Computed values

When WV2O6 in P4_2/mnm (-1.5% uniaxial strain along [100]) is calculated with hybrid DFT (HSE06) (remark: doubtful), the computed band gap E_g is 1.39 eV. We ran r2SCANh on CaCoS2O8 in C2/m (+1% uniaxial strain along [100]) and found that its computed band gap E_g is 3.70 eV.